Simulation summary

[rev-vdW-DF2//r²SCAN+rVV10] amorphous HfO2 with 6.7 OH per 100 Å² of surface, reaction HfCl4 → HfCl3* + Cl* at a full inhibitor layer of butyl(dimethylamino)dimethylsilane (bound by SiMe2(nBu)(NMe2) + H* → SiC6H15* + C2H7N; 2.5 per nm²), 1.19 nm² supercell (remark: not checked against measurements; in the adsorbed product the ligand only bridges to the surface; one patch of a glass that a learned potential made; other bonds change too): reaction energy to the adsorbed products, relative to the separated reactants = -1.21 eV
[rev-vdW-DF2//r²SCAN+rVV10] bare cubic TaN(100), distorted, reaction Ru(C6H6)(chd) → C12H13Ru* + H* (by C-H scission, on the surface's metal atoms; Ru(C6H6)(chd) = (benzene)(1,3-cyclohexadiene)ruthenium), 1.54 nm² supercell (remark: not checked against measurements; a structure isn't fully relaxed; its electronic state is in doubt; the ideal slab's distortion is peculiar to this cell): reaction energy to the adsorbed products, relative to the separated reactants = -1.73 eV
[HSE06-D3(BJ)//r²SCAN+rVV10] noncrystalline SiO2 with a surface Si-CH3 concentration of 4.1 per nm², reaction Hf(NEtMe)4 → Hf(NEtMe)3* + NEtMe* (opening one of the surface's Si-O bonds; Hf(NEtMe)4 = tetrakis(ethylmethylamido)hafnium), 1.45 nm² supercell (remark: not checked against measurements; may include the release of crowding strain; one patch of a glass that a learned potential made; the slab may have a lower form): energy of the adsorbed products relative to the separated reactants, with surface annealing = -0.65 eV
[optB88-vdW//r²SCAN+rVV10] Ru (0001), bare, reaction Ru(EtCp)2 → C14H17Ru* + H* (by C-H scission; Ru(EtCp)2 = bis(ethylcyclopentadienyl)ruthenium) at a full inhibitor layer of phenol (bound by phenol → C6H5O* + ½ H2; 2.5 per nm²), less one molecule per cell,, 1.57 nm² supercell (remark: not checked against measurements): reaction energy to the adsorbed products, relative to the separated reactants = -1.26 eV
[rev-vdW-DF2//r²SCAN+rVV10] model native oxide of Mo: a-MoO3, 4.1 OH nm⁻², reaction O-H* + Ru(tmm)(CO)3 → O-Ru(CO)3(tmm·H)* (Ru(tmm)(CO)3 = tricarbonyl(trimethylenemethane)ruthenium) at a full inhibitor layer of ethanol (bound by EtOH + OH* → C2H5O* + H2O; 3.4 per nm²), 1.46 nm² supercell (remark: not checked against measurements; one patch of a glass that a learned potential made): reaction energy to the adsorbed products, relative to the separated reactants = -0.90 eV
[optB88-vdW//r²SCAN+rVV10] Pt (111), bare, reaction Ru(EtCp)(NC4H4) → C11H12NRu* + H* (by C-H scission; Ru(EtCp)(NC4H4) = (ethylcyclopentadienyl)(pyrrolyl)ruthenium), 1.07 nm² supercell (remark: not checked against measurements; its electronic state is in doubt): energy of the adsorbed products relative to the separated reactants, with surface annealing = -2.43 eV
[r²SCAN+rVV10] Mo (110), bare, reaction MoO2Cl2 → MoOCl2* + O* at a full inhibitor layer of 1-octanethiol (bound by OctSH → C8H17S* + ½ H2; 5.9 per nm²), less one molecule per cell,, 1.54 nm² supercell (remark: not checked against measurements; the inhibitors move aside, over an unknown barrier; the reference layer relaxed to a lower form): reaction energy to the adsorbed products, relative to the separated reactants = -3.98 eV
[optB88-vdW//r²SCAN+rVV10] Si0.5Ge0.5(100)-(2×1), with one Cl on each dimer atom, reaction Cl* + PH2(tBu) → PH(tBu)* + HCl (PH2(tBu) = (tert-butyl)phosphine), 1.22 nm² cell (remark: not checked against measurements; one random arrangement of the alloy; the gaseous product is hardly bound there): reaction energy to the adsorbed products, relative to the separated reactants = 0.27 eV
[rev-vdW-DF2//r²SCAN+rVV10] Cu (111), bare, reaction HfCl4 → HfCl3* + Cl* at a full inhibitor layer of phenylphosphonic acid (bound by PhPO3H2 → PC6H6O3* + ½ H2; 4.7 per nm²), less one molecule per cell,, 1.48 nm² supercell (remark: not checked against measurements; the inhibitors move aside, over an unknown barrier): reaction energy to the adsorbed products, relative to the separated reactants = -1.63 eV
[RPBE//r²SCAN+rVV10] bare W-terminated WC(0001), reaction Mo(CO)6 → Mo(CO)5* + CO*, 0.88 nm² supercell (remark: not checked against measurements): energy of the adsorbed products relative to the separated reactants, with surface annealing = -2.39 eV
[r²SCAN+rVV10] β-Si3N4(0001) with 6.0 OH and 6.0 NH per nm², carrying the product of O-H* + Mo(C6H6)2 → O-Mo(C6H6)(C6H6·H)*, reaction Mo(C6H6)(C6H6·H)* + H2 → MoH(C6H6)(C6H6·H)* + H* (with that H on an atom that held the fragment), 1.50 nm² supercell (remark: not checked against measurements; a product has no bond to the surface, and might desorb; other bonds change too; the slab has a lower form): reaction energy to the adsorbed products, relative to the separated reactants = -0.42 eV
[r²SCAN+rVV10] clean NiAl(110) surface, reaction MoCl5 → MoCl4* + Cl* at a full inhibitor layer of butanethiol (bound by BuSH → C4H9S* + ½ H2; 6.5 per nm²), less one molecule per cell,, 0.92 nm² supercell (remark: not checked against measurements; the inhibitors move aside, over an unknown barrier; the reference layer relaxed to a lower form): reaction energy to the adsorbed products, relative to the separated reactants = -1.20 eV
[rev-vdW-DF2//r²SCAN+rVV10] AlN(0001), with NH2 on three in four of the top Al atoms and NH3 on the rest, carrying the product of Mo(PhEt)2 → Mo(PhEt)* + PhEt, reaction Mo(PhEt)* + H2 → Mo(H2)* + PhEt (with the co-reactant's H-H bond parted), 1.00 nm² supercell (remark: not checked against measurements; its electronic state is in doubt; the polar slab has an unscreened field; the precursor's own reaction is doubtful): net reaction energy with reactants and products at infinite separation = 2.19 eV
[rev-vdW-DF2//r²SCAN+rVV10] (2×1) oxygen-covered W(110) surface (½ ML in threefold sites), reaction Ru(EtCp)2 → Ru(EtCp)* + EtCp* (Ru(EtCp)2 = bis(ethylcyclopentadienyl)ruthenium), 1.13 nm² supercell (remark: not checked against measurements): energy of the adsorbed products relative to the separated reactants, with surface annealing = -1.52 eV
[optB88-vdW//r²SCAN+rVV10] pristine NiSi(010) in the Pnma setting, where b is the smallest lattice parameter, reaction Ru(EtCp)2 → Ru(EtCp)* + EtCp* (Ru(EtCp)2 = bis(ethylcyclopentadienyl)ruthenium) at a full inhibitor layer of (dimethylamino)trimethylsilane (bound by SiMe3(NMe2) → SiC5H14N* + ½ H2; 0.9 per nm²), 1.13 nm² supercell (remark: not checked against measurements; the slab has a lower form): reaction energy to the adsorbed products, relative to the separated reactants = -1.49 eV
[rev-vdW-DF2//r²SCAN+rVV10] GaN(0001) with every outermost Ga atom capped, 75% by OH and 25% by H2O, reaction MoCl5 → MoCl5* (in which the surface's O-H bond parts), 1.05 nm² supercell (remark: not checked against measurements; the polar slab has an unscreened field; the slab has a lower form): reaction energy to the adsorbed products, relative to the separated reactants = -1.18 eV
[ωB97M-V//r²SCAN+rVV10] amorphous Ta2O5 with 4.7 OH per 100 Å² of surface, reaction Ru(tmm)(CO)3 → Ru(tmm)(CO)2* + CO (Ru(tmm)(CO)3 = tricarbonyl(trimethylenemethane)ruthenium) at a full inhibitor layer of butylphosphonic acid (bound by BuPO3H2 + OH* → PC4H10O3* + H2O; 4.7 per nm²), less one molecule per cell,, 1.27 nm² supercell (remark: not checked against measurements; a surface atom is drawn up, over an unknown barrier; one patch of a glass that a learned potential made; the reference layer relaxed to a lower form; the slab has a lower form): net reaction energy with reactants and products at infinite separation = 2.24 eV
[optB88-vdW//r²SCAN+rVV10] OH-terminated hexagonal La2O3(0001) at a coverage of 10.0 OH nm⁻², reaction C6H6N* + H* → aniline at a full inhibitor layer of aniline (bound by aniline + OH* → C6H6N* + H2O; 3.3 per nm²), 1.20 nm² supercell (remark: r2SCAN+rVV10 missed its lab check on layers' densities and losses; other bonds change too; the slab has a lower form; the surface has many forms, and lower ones may exist): energy of reaction to the separated products = 1.45 eV, byproduct desorption energy, E_des = 1.10 eV
[rev-vdW-DF2//r²SCAN+rVV10] clean TiN(100) surface, reaction MoO2Cl2 → MoO2Cl2* (between the inhibitors) at a full inhibitor layer of isopropanol (bound by iPrOH → C3H7O* + ½ H2; 5.0 per nm²), less one molecule per cell,, 1.78 nm² supercell (remark: not checked against measurements): reaction energy to the adsorbed products, relative to the separated reactants = -3.31 eV
[r²SCAN+rVV10] Cu2O(100) with 5.6 bridging OH per nm² (a model of copper's native oxide), reaction [C5H7O2]* + HfCl4 → Cl* + [C5H7O2]HfCl3* at a full inhibitor layer of acetylacetone (enol) (bound by Hacac + OH* → C5H7O2* + H2O; 2.8 per nm²), less one molecule per cell,, 1.43 nm² cell (remark: not checked against measurements; in the adsorbed product the ligand only bridges to the surface): reaction energy to the adsorbed products, relative to the separated reactants = -1.73 eV
[rev-vdW-DF2//r²SCAN+rVV10] hydroxylated wurtzite ZnO(0001) (5.6 bridging OH/nm²), reaction Mo(CO)6 → MoC6O6* (in which the surface's O-H bond parts), 1.08 nm² supercell (remark: not checked against measurements; the polar slab has an unscreened field): energy of the adsorbed products relative to the separated reactants, with surface annealing = -1.14 eV
[optB88-vdW//r²SCAN+rVV10] Si(100)-(2×1), with one H on each dimer atom, carrying the product of Ru(chd)(CO)3 → Ru(chd)(CO)2* + CO, reaction RuH(chd)(CO)2* + H2 → RuH(chd)(CO)(H2)* + CO, 1.18 nm² supercell (remark: not checked against measurements; other bonds change too): reaction energy to the adsorbed products, relative to the separated reactants = 1.28 eV, net reaction energy with reactants and products at infinite separation = 1.49 eV, byproduct desorption energy, E_des = 0.20 eV
[r²SCAN+rVV10] bare Co(0001), reaction Ru(acac)2(CO)2 → Ru(acac)(CO)2* + acac* (Ru(acac)2(CO)2 = bis(acetylacetonato)dicarbonylruthenium), 1.47 nm² cell (remark: not checked against measurements): energy of the adsorbed products relative to the separated reactants, with surface annealing = -3.08 eV
[optB88-vdW//r²SCAN+rVV10] amorphous Si2N2O with 1.7 NH2, 3.4 OH and 3.4 NH per nm², reaction Mo(PhEt)2 → Mo(PhEt)* + PhEt (Mo(PhEt)2 = bis(ethylbenzene)molybdenum), 1.18 nm² cell (remark: not checked against measurements; a structure isn't fully relaxed; its edge-sharing tetrahedra may be unusually reactive; one patch of a glass that a learned potential made; the slab has a lower form): net reaction energy with reactants and products at infinite separation = 1.35 eV
[optB88-vdW//r²SCAN+rVV10] amorphous RuO2 film on Ru(0001) bearing 3.8 OH/nm² (model of the native oxide on Ru), reaction O-H* + AlMe3 → O-AlMe2* + CH4 (AlMe3 = trimethylaluminium), 1.57 nm² supercell (remark: not checked against measurements; its electronic state is in doubt; one patch of a glass that a learned potential made; the reference surface relaxed to a lower form): reaction energy to the adsorbed products, relative to the separated reactants = -2.42 eV, net reaction energy with reactants and products at infinite separation = -2.23 eV, ΔE_rxn (separated reactants → separated products, surface annealed) = -2.34 eV, byproduct desorption energy, E_des = 0.20 eV
[HSE06-D3(BJ)//r²SCAN+rVV10] hydroxylated monoclinic ZrO2(-111), with 4.5 bridging OH per nm², carrying the product of O-H* + Ru(EtCp)(NC4H4) → O-Ru(EtCp)* + pyrrole, reaction Ru(EtCp)* + H2 → RuH(EtCp)* + H* (with that H on an atom that held the fragment), 1.33 nm² supercell (remark: not checked against measurements; the precursor's own reaction is doubtful): reaction energy to the adsorbed products, relative to the separated reactants = -1.07 eV
[HSE06-D3(BJ)//r²SCAN+rVV10] amorphous Al2O3 with 7.2 OH per nm², reaction butanal → butanal* (bound by its C and its O, with one of the surface's OH pulled off it and onto the C in the product's settled form), 1.11 nm² cell (remark: not checked against measurements; one patch of a glass that a learned potential made; the slab has a lower form): energy of the adsorbed products relative to the separated reactants, with surface annealing = -1.03 eV